Simulation summary

crystal, space group, method, longitudinal speed of sound in a polycrystal [km/s], transverse speed of sound in a polycrystal [km/s], elastic Debye temperature [K]
Nb3CoC4, Pm-3m, r²SCAN, 8.489, 4.943, 739.0
Mg3Zr2TaZn3Sn3, P-1, GGA-PBEsol, 4.792, 2.784, 346.9
Ti6V6MnCu2, Fmmm, GGA-PBEsol, 6.078, 2.871, 401.0
Al3Ga3NP3As2, Pm, GFN1-xTB (tight binding), 5.561, 3.056, 371.1
Na3TeF, Pm-3m, PET-MAD-S 1.6 (machine-learned potential), 4.553, 2.865, 346.6
Li2SOH2, Pmn21, GGA-PBEsol, 5.373, 2.596, 394.2
Mg3HfZr2N6, C2/m, GGA-PBEsol, 7.621, 4.593, 675.5
Zr6Al2GaN3, C2/m, GGA-PBEsol, 6.504, 3.712, 487.6